Computed values

Formula	Space group	Theory	Result
Zr₂CoCuZn	P2₁/m, No. 11	r²SCAN	average Bader volume of Zr 15.2 Å³; average Bader volume of Co 16.7 Å³; average Bader volume of Cu 18.3 Å³; average Bader volume of Zn 15.8 Å³
CoGaAlS₄	P4₁22, No. 91	r²SCAN	average Bader volume of Co 10.3 Å³; average Bader volume of Ga 13.1 Å³; average Bader volume of Al 4.5 Å³; average Bader volume of S 24.2 Å³
La₆SnBi₅	C2/m, No. 12	r2SCAN+rVV10	average Bader volume of La 25.4 Å³; average Bader volume of Sn 46.2 Å³; average Bader volume of Bi 47.0 Å³
Mg2Pd2Au7	Immm	r²SCAN	average Bader volume of Mg 5.5 Å³; average Bader volume of Pd 17.6 Å³; average Bader volume of Au 21.2 Å³
Sr₄PtAu	P4/mmm, No. 123	r²SCAN	average Bader volume of Sr 24.7 Å³; average Bader volume of Pt 54.5 Å³; average Bader volume of Au 56.7 Å³
AgTe2	Pa-3	r2SCAN+rVV10	average Bader volume of Ag 19.9 Å³; average Bader volume of Te 32.2 Å³
Rb₂TaPd₃S₆	Fmmm, No. 69	r²SCAN	average Bader volume of Rb 29.0 Å³; average Bader volume of Pd 19.6 Å³; average Bader volume of Ta 12.0 Å³; average Bader volume of S 26.9 Å³
C22H30CuN4O14S2	P-1	r2SCAN+rVV10	average Bader volume of N 11.9 Å³; average Bader volume of H 3.9 Å³; average Bader volume of Cu 9.3 Å³; average Bader volume of C 9.9 Å³; average Bader volume of O 17.6 Å³; average Bader volume of S 5.0 Å³
K₂U(BO₃)₂	R3̄m, No. 166	r2SCAN+U	average Bader volume of K 18.8 Å³; average Bader volume of U 17.2 Å³; average Bader volume of B 1.7 Å³; average Bader volume of O 16.4 Å³
Sc₄NiCu₂Al	R3̄m, No. 166	r²SCAN	average Bader volume of Sc 11.7 Å³; average Bader volume of Ni 23.9 Å³; average Bader volume of Cu 21.9 Å³; average Bader volume of Al 23.5 Å³
Li₃Mg₂NpS₆	C2/m, No. 12	r²SCAN	average Bader volume of Li 3.7 Å³; average Bader volume of Mg 5.7 Å³; average Bader volume of Np 17.4 Å³; average Bader volume of S 30.0 Å³
La(OH)Br₂	P2₁/m, No. 11	r2SCAN+rVV10	average Bader volume of La 20.3 Å³; average Bader volume of O 14.6 Å³; average Bader volume of H 2.1 Å³; average Bader volume of Br 33.1 Å³
MgAlF5	Immm	r²SCAN	average Bader volume of Mg 5.0 Å³; average Bader volume of Al 2.9 Å³; average Bader volume of F 14.2 Å³
PaRuGa₂	P2₁/m, No. 11	r²SCAN	average Bader volume of Pa 20.8 Å³; average Bader volume of Ru 19.3 Å³; average Bader volume of Ga 16.1 Å³
MgPd₂Ag	P4/mmm, No. 123	r²SCAN	average Bader volume of Mg 5.6 Å³; average Bader volume of Pd 20.1 Å³; average Bader volume of Ag 17.5 Å³
ScPdAg	Cmcm, No. 63	r²SCAN	average Bader volume of Sc 10.7 Å³; average Bader volume of Pd 22.4 Å³; average Bader volume of Ag 19.4 Å³